Calculated properties

Task: estimate the r2SCAN result for SrMg<sub>2</sub>Ag<sub>4</sub> (I4/mmm).
Answer: nearest neighbours (Ag–Ag) 2.80 Å, nearest neighbours (Mg–Mg) 2.85 Å and nearest neighbours (Sr–Ag) 3.13 Å